* PdSc [Pm-3m]: r2SCAN+rVV10 magnetic moment 0.00 μB/atom
* CuNi2S4 [Fd-3m]: DFT-PBE magnetic moment 0.00 μB/atom
* UAl3Si [P2/m]: DFT-r2SCAN magnetic moment 0.00 μB/atom
* ErNa₃F₆ [R3]: DFT-r2SCAN (remark: 4f moments left out) magnetic moment 0.00 μB/atom
* CoVAs [Pnma]: DFT-r2SCAN magnetic moment 0.00 μB/atom
* CaH₂S₂ [P-3m1]: DFT-r2SCAN magnetic moment 0.00 μB/atom
* Ag₂Pt₃Cs [P6/mmm]: DFT-PBE magnetic moment 0.00 μB/atom
* YCs₃I₆ [R-3]: r2SCAN+rVV10 magnetic moment 0.00 μB/atom